First-principles data

Calculations on Nb2TeSe5 in Pm with SevenNet-0 (machine-learned potential) (remark: doubtful: it includes the strain energy of another functional's geometry) yield an energy of mixing from NbTe3 and NbSe3 in the P21/m structure of 0.552 meV/atom. With HSE06+D3(BJ), we obtain for ordered NbTe1.5Se1.5 in Pm (remark: doubtful: it includes the strain energy of another functional's geometry) an energy of mixing from NbTe3 and NbSe3 in the P21/m structure of 16.68 meV/atom.